Simulation summary

With GGA-PBEsol, we obtain for neutral interstitial hydrogen (Hᵢ) in ordered Cd₀.₃₇₅Hg₀.₆₂₅Te (Cm, No. 8) (32-atom cell) a calculated gap between filled and empty levels of 0.000 eV.
With r²SCAN+rVV10, we obtain for bromine-site selenium (SeBr) (next to 1 Fe) in FeCs₃Br₅ (I4/mcm, No. 140) (1 in 20) a calculated gap between filled and empty levels of 0.341 eV.
Calculations on Hg₃SeTe₂ (Imm2, No. 44) with r²SCAN yield a calculated gap between filled and empty levels of 0.000 eV.
Calculations on a neutral antimony-on-platinum antisite defect (SbPt) in PtSiSb (Pbca, No. 61) (24-atom cell) with HSE yield a calculated gap between filled and empty levels of 0.000 eV.
Calculations on mercury-site gold (AuHg) in tiemannite (HgSe) (1 in 16) with GGA-PBEsol yield a calculated gap between filled and empty levels of 0.000 eV.
With DFT-LDA, we obtain for ZnAs2 (P21/c) a calculated gap between filled and empty levels of 0.179 eV and a calculated widest gap near the Fermi level of 0.202 eV. In the lab, ZnAs2 (P21/c) shows a band gap of 0.92 eV.
Calculations on ScCaAsO (Pmma, No. 51) with r²SCAN yield a calculated gap between filled and empty levels of 0.090 eV.
With PBEsol+D3(BJ), we obtain for In₄Zn₄PO₉ (Cm, No. 8) (far pair) a calculated gap between filled and empty levels of 0.000 eV.